DFT results

crystal & space group & system & functional & remark & substitution energy E_sub [eV] \\
\hline
NTi2Zn MAX phase & - & P_N defect, site fraction 1/8 & MACE-MPA-0 (machine-learned potential) & - & 3.1 \\
BiTeO3I & P21/c & Sb substituting for Bi, 1 in 4 & MACE-MPA-0 (machine-learned potential) & doubtful: it includes the strain energy of another functional's geometry & 0.4 \\
Cr2MnPd9 & P4/mmm & Zn substituting for Pd (site 3 of 4), 1 in 36 & MACE-MPA-0 (machine-learned potential) & - & -0.8 \\
Ca2InRh4Sb3 & C222 & Pb_Sb defect (4-fold site), site fraction 1/9 & r²SCAN & - & 0.9 \\
CaCu4In & F-43m & Ti_Ca defect, site fraction 1/4 & LDA & doubtful: it includes the strain energy of another functional's geometry & 0.4 \\
As2Ga4InP3 & I-4m2 & O_As defect, site fraction 1/6 & SevenNet-l3i5 (machine-learned potential) & - & -1.3 \\
Ag3MnSe4 & I-42m & Re_Mn defect, site fraction 1/4 & MACE-MPA-0 (machine-learned potential) & - & 1.3 \\
CrIr8 & I4/mmm & Au_Ir defect (next to 1 Cr and 11 Ir), site fraction 1/24 & PBEsol & - & 1.1 \\
AuCo2Sc5 & Fmmm & Ni_Au defect, site fraction 1/4 & HSE06 & - & 1.1 \\
Ni3Ta & Pm-3n & Nb_Ta defect, site fraction 1/8 & PBEsol & - & 0.2 \\
GaLaMgPd2 & I-4m2 & Ca_La defect, site fraction 1/5 & r²SCAN & - & 0.4 \\
BeSe2Zn & P-4m2 & I_Se defect, site fraction 1/16 & r2SCAN+rVV10 & - & 2.8 \\
Mo3Te4 & R-3 & Cu substituting for Mo, 1 in 12 & r²SCAN & - & 1.3 \\
Ag2AuS2 & I4/mmm & Se_S defect, site fraction 1/10 & vdW-DF-cx & doubtful: it includes the strain energy of another functional's geometry & 0.3 \\
fcc H2V & - & W_V defect, site fraction 1/16 & r²SCAN & - & 1.6 \\
As2W & C2/m & Cl_As defect (8-fold site), site fraction 1/24 & PBEsol & - & 1.4 \\